SCAN+rVV10 predicts that Fe substituting for Cu in SrCu4Sn (F-43m) (1 in 16) (remark: doubtful: it includes the strain energy of another functional's geometry) has a ΔE_sub of 0.85 eV. PBEsol predicts that substitutional manganese on the molybdenum site (next to 2 Cu, 8 Mo and 4 Ru) in intermetallic Mo2RuCu (P4mm) (1 in 16) has a DOS within ~0.4 eV of EF of 1.003 states/eV per atom, a spin polarization around the Fermi energy of 2.88 %, a total magnetization of the cell of 2.121 μB and a maximum atom-resolved spin moment of 2.513 μB. r2SCAN predicts that the titanium tungsten boride TiWB2 (Pmc2_1) has a DOS within ~0.4 eV of EF of 0.199 states/eV per atom. r2SCAN gives the (100) surface of Ti3CoSi2 (Pnnm) (12.6 Å film) a specific surface energy of 2.29 J/m2. SOGGA11 predicts that intermetallic Zr2Au2In (P4_2/mnm) has a DOS within ~0.4 eV of EF of 0.592 states/eV per atom. GAM gives ordered Sc0.5In0.5N (Pmc2_1) an average high-frequency dielectric constant of 6.535 and an orientationally averaged refractive index in the long-wavelength limit of 2.556. PBEsol predicts that the palladium indium arsenide Pd3In2As (Cmc2_1) has a frequency of the lowest Γ-point optical mode (negative values denote imaginary frequencies) of 17.33 cm^-1. SevenNet-0 (machine-learned potential) predicts that a neutral Zn-on-Si antisite (site 1 of 3) in La2Rh3ZnSi4 (P-4m2) (40-atom cell, from the pure elements) has an E_f of 0.98 eV. HSEsol gives a neutral tellurium-site vacancy (next to 3 In) in a sheet of InSbSeTe2 (35-atom cell) (remark: doubtful) an ionization energy of 4.79 eV. HSE03 gives RbNbAsO5Cl (P4/nmm) a theoretical energy band gap of 4.65 eV. r2SCAN predicts that a neutral P vacancy in EuAgP (P63/mmc) (24-atom cell, from the pure elements) has an E_f of 3.24 eV. r2SCAN gives a neutral Se vacancy (site 1 of 5) in a sheet of Hf2TaSSe5 (27-atom cell) a thickness t measured between outermost atomic centres of 3.596 Å, a mean outward displacement of first-shell atoms from the defect site of 0.338 Å and a largest host-atom relaxation distance of 0.414 Å. LDA gives substitutional palladium on the yttrium site (8-fold site) in Mn5Si3-type Y5Si3 (10% Pd) a DOS within ~0.4 eV of EF of 0.705 states/eV per atom. EAM (force field) predicts that intermetallic Ag4Cu3Al (R3m) has a bulk elastic modulus of 115 GPa. HISS gives a (10-10) slab of intermetallic ScCuIn (P-62m) (6.3 Å film) (remark: doubtful: it includes the strain energy of another functional's geometry) a specific surface energy of 1.58 J/m2. AM05 predicts that the (11-20) surface of MgCdZn3Te5 (R3m) (8.8 Å film) has an ionization energy of 5.34 eV.